Computed values

Formula	System	Method	Remark	Result
H interstitial at the (112)[1-10] symmetric tilt GB in C11b WSi2	most energetically favourable interstice, solute density of one atom per 0.82 nm²	r²SCAN	not checked against measurements	ΔE for moving the solute from an interstitial site in bulk WSi2 to the segregation site (negative = downhill) -1.10 eV
B interstitial at the coincidence-site-lattice interface between tetragonal WSi2(110) and Ti-terminated TiN(111)	one solute per 0.71 nm² of interface, lattice-matched at 4:9 surface cells with a 0.2° twist, mismatch strain of 1.2% and 0.4% taken up by TiN	RPBE	not checked against measurements; an idealized interface, with no sites tried inside the TiN	ΔE_seg for the preferred segregation site, vs an interstitial site in bulk WSi2 (<0 = bound) -2.39 eV
interstitial F at the coincidence interface of tetragonal WSi2(110) with Si-terminated 3C-SiC(111)	one solute atom per 0.71 nm², matched at 4:9 surface cells, rotated by 0.2°, SiC strained by -1.7% and -2.5%	GGA-PBEsol	not checked against measurements; an idealized interface, with no sites tried inside the SiC	ΔE_seg for the preferred segregation site, vs an interstitial site in bulk WSi2 (<0 = bound) -4.55 eV